1. C₂H₅(ad) on a Mo(110) slab preloaded with 2.3 acac ligands per nm², 1.75 nm² cell, acac: acetylacetonate: rev-vdW-DF2 (remark: the layer has a lower arrangement that the search missed) net adsorbate charge (Bader partitioning of the electron density) -0.53 e, ΔΦ (after minus before adsorption) -0.22 eV, maximum harmonic vibrational wavenumber of the adsorbate 3017 1/cm